First-principles data

1. bare Si(100), with buckled dimers (p(2×2)) versus dried amorphous SiO2, with strained, exposed Si and 1.4 free OH per nm², initial uptake of GeCl4 with no inhibitor, precursor supplied at 10 Pa: transition-state theory on rev-vdW-DF2//r²SCAN+rVV10 (no better than guessing on published processes) (remark: this method missed its lab check on sticking probabilities; first steps on ideal surfaces, not a film's selectivity; one patch of a glass that a learned potential made; the limits are for a further step that takes 1 s or no time; the slab has a lower form; this approach missed its lab check on selectivity; uptake on bare Si may be too low) lower limit of log10 of the uptake rate on bare Si over that on dried SiO2 (400 °C) 3.6, lower limit of log10 of the uptake rate on bare Si over that on dried SiO2 (500 °C) 3.2, lower limit of log10 of the uptake rate on bare Si over that on dried SiO2 (600 °C) 3.0, upper limit of log10 of the uptake rate on bare Si over that on dried SiO2 (400 °C) 7.4, upper limit of log10 of the uptake rate on bare Si over that on dried SiO2 (500 °C) 6.6, upper limit of log10 of the uptake rate on bare Si over that on dried SiO2 (600 °C) 5.9